Calculated properties

zincblende ZnS, diffusion of the Be<sub>Zn</sub>-V<sub>Zn</sub> complex, path: the lowest for long-range travel, charge -2
functional: DFT (r2SCAN)
remark: not checked against measurements
minimum eigenvalue of ΔP<sub>ij</sub> = P<sub>ij</sub>(saddle) − ⟨P<sub>ij</sub>(ground state)⟩, averaged over orientations, P being the elastic dipole tensor (positive for expansion): -0.1 eV
intermediate principal component of the activation elastic dipole, saddle point minus orientation-averaged ground state (positive if it expands the crystal): 2.0 eV
ΔP<sub>max</sub>, largest principal elastic dipole of the transition state after subtracting the orientation-averaged ground-state dipole (positive for dilatation of the crystal): 6.1 eV

thermal ALD of NiAl on Al/Ni-terminated NiAl(110) from Ni(iPr-amd)2, then Al(CH3)2Cl, then H2, doses: 10 Pa for 2 s then 100 Pa for 10 s then 100 Pa for 10 s, with 5 s purges, iPr-amd: N,N'-diisopropylacetamidinate
functional: a mean-field microkinetic model on r²SCAN+rVV10//rev-vdW-DF2 (worse than guessing on published processes)
remark: this model missed its lab check; the precursor already loosens a ligand as it lands; the model has no sink for the precursor's carbon, so any that stays limits growth; no growth of NiAl, with solid AlN favoured; that may be false, as this functional puts deposition too far uphill
net areal density of Al atoms added per cycle at 100 °C: 0.00 atoms/nm²
net areal density of Ni atoms added per cycle at 100 °C: 0.00 atoms/nm²

amorphous Ga-Zn oxide (Ga:Zn = 2:1), Ga atom (bonded to 4 O; 3.17 Å from the defect) at interstitial H (charge -1; as a hydroxyl; nearest metals Ga at 2.5 Å, Zn at 2.5 Å, Zn at 2.5 Å, Ga at 3.0 Å and Ga at 3.0 Å)
functional: DFT (r2SCAN)
remark: not checked against measurements; a learned potential made the glass; metals trap two of the electrons; includes a lasting rearrangement of the glass; without the cell's charged background, about 0.2 eV higher per unit of positive charge; with the core hole its sign may differ
initial-state Ga 1s core-level binding energy shift relative to the Ga average in the defect-free film: 0.40 eV
initial-state gallium 1s core-electron binding energy minus that of the same atom without the defect: 0.06 eV

hydroxylated (101) face of α-cristobalite SiO<sub>2</sub> with 4.9 OH nm⁻² present as single silanols, band of the antisymmetric Si-O stretch of O bonded to C and Si (mixed with the O-C stretch of CH3 bonded to O; 2 modes per cell) at the reacting site after the step O-H* + Si(nPr)(OMe)3 → O-Si(OMe)3* + C3H8, cell area 1.6 nm²
functional: r²SCAN+rVV10
remark: such values missed their lab check in r2SCAN+rVV10; the product may have lower forms
minimum harmonic wavenumber among the band's modes: 833 cm⁻¹
harmonic vibrational frequency of the band's highest mode: 861 cm⁻¹
harmonic frequency (E ⊥ surface): 860 cm⁻¹
harmonic frequency for in-plane polarization: 847 cm⁻¹

zinc-blende GaP (space group F-43m), N on P's site next to Si on Ga's site, charge 0, spin 1/2, about Cs symmetry, nucleus: Ga with 1 N at 2.14 Å and 3 P at 2.39 to 2.40 Å, 3.32 Å from the atom with the most spin, mean of 2 alike
functional: r²SCAN on HSE06 geometries
remark: probably depends on the cell's size
∫(ρ↑ − ρ↓) dV over the atom's Voronoi cell: 0.076 electrons

reaction Rh(CH2CHCHCH2)(Cp)* → Rh(cyclo[CCHCHCHCH])(CH2CHCHCH2)* + H* on Rh(211) precovered with 7.9 NH per nm², surface cell area 1.78 nm²
functional: rev-vdW-DF2
remark: this method missed its lab check on clean surfaces' barriers; it binds differently on the clean surface
TS energy shift, covered minus clean surface, gas-referenced: 3.14 eV

hafnon (HfSiO<sub>4</sub>), complex of a substitutional B impurity at the Si site and a substitutional F impurity at the O site (BSi–FO), charge state 0
functional: DFT (r2SCAN)
net Bader charge of one oxygen atom located 1.6 Å from the centre of the defect: -1.48 e
⟨q<sub>Bader</sub>⟩ over 2 O atoms at 1.9 Å from the defect centre: -1.47 e
net Bader charge of one hafnium atom located 2.5 Å from the centre of the defect: 2.77 e
⟨q<sub>Bader</sub>⟩ over 2 O atoms at 3.0 Å from the defect centre: -1.48 e
net Bader charge of one hafnium atom located 3.1 Å from the centre of the defect: 2.74 e
⟨q<sub>Bader</sub>⟩ over 2 O atoms at 3.2 Å from the defect centre: -1.48 e

the reaction Al(CH3)3* → Al(CH3)2* + CH3* on Al/Ir-terminated IrAl(110) precovered with 7.8 Cl per nm², 1.02 nm² cell
functional: RPBE//rev-vdW-DF2
remark: the layer rearranges into a higher form than its reference, and a lower one may exist; any barrier to entering the layer is left out; only an estimate, as no saddle converged
apparent activation energy relative to the gas-phase reactant: 0.61 eV

exchange reaction MoO<sub>2</sub>I<sub>2</sub>(g) + SiCl<sub>4</sub>(g) → MoO<sub>2</sub>ClI(g) + SiCl<sub>3</sub>I(g)
functional: ωB97X-D3(BJ)
activation entropy ΔS‡ at 298 K and 1 bar for the singlet pathway from isolated reactants: -174.5 J/(mol K)
ZPE contribution to ΔH‡ relative to the separated reactants on the singlet surface: 1.2 kJ mol⁻¹

non-crystalline In–Ga–Zn oxide with [In]:[Ga]:[Zn] = 2:3:1, Ga atom (neighbours O at 1.87, 1.96, 1.97, 1.98 and 2.05 Å; nearest metal In at 3.04 Å; 3.98 Å from the defect) at an O vacancy (charge +2; the missing O was bonded to 4 In; nearest metals In at 2.0 Å, In at 2.3 Å, In at 2.3 Å, In at 2.4 Å and Ga at 3.8 Å)
functional: LAK ΔSCF on r²SCAN geometries
remark: not checked against measurements; a learned potential made the glass; includes a lasting rearrangement of the glass; without the cell's charged background, about 0.2 eV higher per unit of positive charge
E<sub>B</sub>(Ga 2p) − ⟨E<sub>B</sub>(Ga 2p, defect-free film)⟩: 0.41 eV

surface-hydroxylated α-Al<sub>2</sub>O<sub>3</sub>(0001) with bridge-bonded OH at an areal density of 15.3 nm⁻², band of the Mo-F stretch of F bonded to Mo (the higher in wavenumber of 2 such; one mode per cell) at the reacting site before the step O-H* + O-MoF5* → (O)2MoF4* + HF (earlier: MoF6 binds at O-H and loses F as HF), cell area 1.4 nm²
functional: r²SCAN+rVV10
mean internuclear distance r of the bonds taking part in the stretch: 1.870 angstrom
Cartesian interatomic force constant along the bond: 20.5 eV/Å²
contribution of the assigned motion to the band: 76 %

single Ta adatom at a close-packed step of Ni(100)
functional: transition-state theory on RPBE
remark: the same calculation in r2SCAN+rVV10 missed its lab check on barriers; the adatom is metastable, as it's lower once it enters or rearranges the surface
per-path rate constant for adatom hopping on the terrace at 25 °C: 1.2e-06 s⁻¹
per-path rate constant for adatom hopping on the terrace at 100 °C: 0.0057 s⁻¹
per-path rate constant for adatom hopping on the terrace at 250 °C: 88 s⁻¹
per-path rate constant for adatom hopping on the terrace at 400 °C: 19000 s⁻¹

cubic ordered Mg<sub>0.25</sub>Zn<sub>0.75</sub>Se (space group P-43m), substitutional Br impurity at the Se site (BrSe), ordered phase of the alloy
functional: DD-RSH-CAM
remark: this method missed its lab check
highest stable charge state: 1 e
lowest value of q among the stable charge states: 0.00 e

β-Si<sub>3</sub>N<sub>4</sub>(0001) covered with NH<sub>2</sub> (6.0 nm⁻²) and NH (6.0 nm⁻²), band of the antisymmetric N-H stretch of weakly hydrogen-bonded NH2 bonded to Si (one mode per cell) at the reacting site before the step N-H* + SiCl4 → N-SiCl3* + HCl, cell area 1.5 nm²
functional: rev-vdW-DF2
remark: such values missed their lab check in r2SCAN+rVV10
wave number (harmonic): 3492 cm⁻¹

AlH(CH3) adsorbed on Al-terminated γ-TiAl(110) precovered with 17.5 F per nm², 1.37 nm² cell
functional: rev-vdW-DF2
remark: this method missed its lab check on clean surfaces; the surface itself rearranges; the layer rearranges into a lower form than its reference; the search may have missed a lower arrangement of the layer; may include a further rebuilding of the surface; it binds differently on the clean surface
ΔΔE_ads vs. clean surface (positive = weaker binding): 0.38 eV

monoclinic HfO<sub>2</sub> (space group P2<sub>1</sub>/c), complex of a substitutional N impurity at the O site and a substitutional Nb impurity at the Hf site (NO–NbHf), charge +1, spin 1/2, on the O site with 3 Hf at a mean 2.08 Å, about C1 symmetry, nucleus: Nb with 6 O at 1.92 to 2.20 Å and 1 N at 2.01 Å, part of the defect, 2.01 Å from the atom with the most spin
functional: DD-PBE0 on HSE06 geometries
remark: transition-metal guests' couplings missed their lab check; this charge is never the stable one
⁹³Nb isotropic hyperfine coupling constant: -46.8 MHz
axial part (A∥ − A<sub>iso</sub>)/2 of the niobium-93 hyperfine tensor: -2.91 MHz